Calculated properties

formula & symmetry & case & method & result \\
\hline
HfZr$_{2}$ & P6/mmm, no. 191 & -1.5% biaxial strain in the (0001) plane & DFT-HSE06 & cell volume per atom 22.2 Å3/atom \\
SrNi$_{2}$Al$_{9}$ & P6/mmm, no. 191 & - & DFT-PBEsol & resistivity ρ at 300 K 20.7 micro-ohm cm \\